Calculated properties

[DFT (r2SCAN)] Hf3Pt3Sb4 in I-43d: principal component of the electric field gradient at the hafnium site = 7.15 ×10²¹ V/m², ηQ(Hf) = 0.00, absolute value of the nuclear quadrupole coupling constant of hafnium = 582 MHz, highest zero-field quadrupole resonance frequency of the Hf nuclei = 125 MHz, principal component of the electric field gradient at the antimony site = -16.0 ×10²¹ V/m², ηQ(Sb) = 0.00
[r2SCAN+rVV10] KLiCe2Se4 in Cmcm: principal component of the electric field gradient at the potassium site = 0.74 ×10²¹ V/m², ηQ(K) = 0.01, absolute value of the nuclear quadrupole coupling constant of potassium = 1.07 MHz, highest zero-field quadrupole resonance frequency of the K nuclei = 0.536 MHz, principal component of the electric field gradient at the lithium site = -0.054 ×10²¹ V/m², ηQ(Li) = 0.51